{"compound": "Sc2Ti2N3", "space_group": "P-1, #2", "system": "S_N (next to 3 Sc and 3 Ti), 1 out of 15", "method": "DFT (LDA)", "density of states within about 0.4 eV of the Fermi energy [states/eV per atom]": 0.415}
{"compound": "SrAgAl6", "space_group": "P4/mmm, #123", "system": "Cu_Ag, 1 out of 4", "method": "hybrid DFT (HSE06)", "density of states within about 0.4 eV of the Fermi energy [states/eV per atom]": 0.235}
{"compound": "Sr4CaB3PN5", "space_group": "Pm, #6", "system": "dopants on mutually distant sites", "method": "rSCAN", "density of states within about 0.4 eV of the Fermi energy [states/eV per atom]": 0.052}
{"compound": "Pd5HgSe", "space_group": "P4/mmm, #123", "system": "V_Pd^{0} (12-fold site), 28 atoms per supercell", "method": "DFT (r2SCAN)", "density of states within about 0.4 eV of the Fermi energy [states/eV per atom]": 0.386}
{"compound": "Ta3MnSe8", "space_group": "Imm2, #44", "system": "Bi_Se (site 4 of 4), 1 out of 16", "method": "DFT (r2SCAN)", "remark": "not the ground state", "density of states within about 0.4 eV of the Fermi energy [states/eV per atom]": 0.424, "spin polarization near the Fermi level [%]": -6.53, "total magnetization of the cell [μ_B]": 6.508, "highest spin magnetic moment among all atomic sites [μ_B]": 3.544}
{"compound": "Ta5Al3", "space_group": "Fmmm, #69", "system": "Sn_Ta (14-fold site), 1 out of 20", "method": "MS0", "density of states within about 0.4 eV of the Fermi energy [states/eV per atom]": 0.463}
{"compound": "marcasite-type ruthenium dinitride", "system": "B_N, 1 out of 16", "method": "DFT (LDA)", "density of states within about 0.4 eV of the Fermi energy [states/eV per atom]": 0.462}
{"compound": "Ag2HgSiSe3Te", "space_group": "Cm, #8", "system": "Br_Se (site 2 of 2), 1 out of 12", "method": "DFT-PBEsol", "density of states within about 0.4 eV of the Fermi energy [states/eV per atom]": 0.118}
{"compound": "TaMoS3Te", "space_group": "Imm2, #44", "system": "Mo_Te^{0}, 24 atoms per supercell", "method": "hybrid DFT (HSE06)", "remark": "doubtful: the cell, or its vacuum, may be too small for this result", "density of states within about 0.4 eV of the Fermi energy [states/eV per atom]": 0.160}
{"compound": "niobium(II) sulfide", "space_group": "P-3m1, #164", "system": "vanadium atom occupying a Nb lattice site, 1 out of 18", "method": "DFT (r2SCAN)", "density of states within about 0.4 eV of the Fermi energy [states/eV per atom]": 0.629}
{"compound": "YNiIn", "space_group": "P31m, #157", "system": "Hf_Y, 1 out of 9", "method": "DFT (LDA)", "density of states within about 0.4 eV of the Fermi energy [states/eV per atom]": 0.695}
{"compound": "MgMoPt6", "space_group": "P4/mmm, #123", "method": "DFT-PBEsol", "density of states within about 0.4 eV of the Fermi energy [states/eV per atom]": 0.680}
{"compound": "LaRu2Sb2", "space_group": "P4/nmm, #129", "system": "V_La^{0}, 30 atoms per supercell", "method": "hybrid DFT (HSE06)", "density of states within about 0.4 eV of the Fermi energy [states/eV per atom]": 0.469}
{"compound": "famatinite-type Cu3AsSe4", "system": "W_Cu (site 2 of 2), 1 out of 12", "method": "r²SCAN+SOC", "density of states within about 0.4 eV of the Fermi energy [states/eV per atom]": 0.382}
{"compound": "Ca2ScPt7P3", "space_group": "I-4m2, #119", "system": "Ne_i^{0}, 26 atoms per supercell", "method": "optB88-vdW", "density of states within about 0.4 eV of the Fermi energy [states/eV per atom]": 0.334}
{"compound": "La4GaSn3", "space_group": "Pmm2, #25", "method": "r²SCAN+SOC", "density of states within about 0.4 eV of the Fermi energy [states/eV per atom]": 0.776}
{"compound": "padmaite (PdBiSe)", "method": "DFT (r2SCAN)", "density of states within about 0.4 eV of the Fermi energy [states/eV per atom]": 0.393}
{"compound": "Zr3Fe", "space_group": "P4/mmm, #123", "method": "DFT (r2SCAN)", "density of states within about 0.4 eV of the Fermi energy [states/eV per atom]": 1.121, "spin polarization near the Fermi level [%]": -14.87, "highest spin magnetic moment among all atomic sites [μ_B]": 1.734}
{"compound": "Ba3Fe2BiO9", "space_group": "P-3m1, #164", "system": "V_Ba^{0} (site 1 of 2), 30 atoms per supercell", "method": "DFT (r2SCAN)", "density of states within about 0.4 eV of the Fermi energy [states/eV per atom]": 0.260, "spin polarization near the Fermi level [%]": -22.00, "total magnetization of the cell [μ_B]": 13.19, "highest spin magnetic moment among all atomic sites [μ_B]": 2.970}
{"compound": "Sc2FeIr5B2", "space_group": "P4/mbm, #127", "system": "Ga_B, 1 out of 8", "method": "rMS-RPBEl", "density of states within about 0.4 eV of the Fermi energy [states/eV per atom]": 0.383, "spin polarization near the Fermi level [%]": -2.18, "total magnetization of the cell [μ_B]": 16.89, "highest spin magnetic moment among all atomic sites [μ_B]": 3.250}
{"compound": "Cu5SnAs", "space_group": "P4/mmm, #123", "system": "Ge_As, 1 out of 4", "method": "DFT-PBEsol", "density of states within about 0.4 eV of the Fermi energy [states/eV per atom]": 0.282}
{"compound": "Mg14ZnGa", "space_group": "P-6m2, #187", "system": "V_Mg^{0} (next to 10 Mg and 2 Zn), 48 atoms per supercell", "method": "DFT-PBEsol", "remark": "doubtful", "density of states within about 0.4 eV of the Fermi energy [states/eV per atom]": 0.365}
{"compound": "LaRh2PtB", "space_group": "P2/m, #10", "method": "HISS", "density of states within about 0.4 eV of the Fermi energy [states/eV per atom]": 0.139}
{"compound": "CaYZn4", "space_group": "Immm, #71", "system": "V_Y^{0}, 24 atoms per supercell", "method": "vdW-DF-cx", "density of states within about 0.4 eV of the Fermi energy [states/eV per atom]": 0.638}
{"compound": "HfRhCoIn", "space_group": "I-4m2", "method": "DFT (r2SCAN)", "density of states within about 0.4 eV of the Fermi energy [states/eV per atom]": 0.311, "highest spin magnetic moment among all atomic sites [μ_B]": 1.508}
{"compound": "W2Rh9Zn", "space_group": "P4/mmm, #123", "system": "In_Zn, 1 out of 4", "method": "DFT (r2SCAN)", "density of states within about 0.4 eV of the Fermi energy [states/eV per atom]": 0.697}
{"compound": "Sc2ZrNiCu2AlGa2", "space_group": "Amm2, #38", "method": "hybrid DFT (HSE06)", "density of states within about 0.4 eV of the Fermi energy [states/eV per atom]": 0.492}
{"compound": "NbCo5", "space_group": "F-43m, #216", "system": "Zr_Nb, 1 out of 4", "method": "AM05", "density of states within about 0.4 eV of the Fermi energy [states/eV per atom]": 1.441, "spin polarization near the Fermi level [%]": -63.63, "total magnetization of the cell [μ_B]": 24.33, "highest spin magnetic moment among all atomic sites [μ_B]": 1.609}
{"compound": "NbTi3O8", "space_group": "C2/m, #12", "system": "Hf_Ti (site 1 of 2), 1 out of 12", "method": "DFT (r2SCAN)", "density of states within about 0.4 eV of the Fermi energy [states/eV per atom]": 0.477}
{"compound": "Ta2NbSi2", "space_group": "P4/mbm, #127", "method": "hybrid DFT (HSE06)", "density of states within about 0.4 eV of the Fermi energy [states/eV per atom]": 0.423}
{"compound": "Co2PtNi3", "space_group": "C2/m", "system": "neutral Co vacancy (next to 6 Co and 6 Ni), 36-atom cell", "method": "DFT-PBEsol", "density of states within about 0.4 eV of the Fermi energy [states/eV per atom]": 1.233, "spin polarization near the Fermi level [%]": -60.76, "total magnetization of the cell [μ_B]": 33.11, "highest spin magnetic moment among all atomic sites [μ_B]": 1.884}
{"compound": "BaIrNiSi2", "space_group": "I-4m2", "system": "Pt substituting for Ni, 1 in 5", "method": "OFR2", "density of states within about 0.4 eV of the Fermi energy [states/eV per atom]": 0.527}